Within PBEsol with the coupling to phonons, BaPdHg in P-6m2 is found to have a γ of 3.78 mJ/(mol K²). MgIrPt6 in Fm-3m was studied in DFT (r2SCAN), where its mass per unit volume equals 19.17 g/cc, its ΔE vs. competing phases equals 19 meV atom⁻¹, its cohesive energy equals 5.68 eV/atom and its electronic density of states at the Fermi level N(EF) equals 1.08 per eV per atom.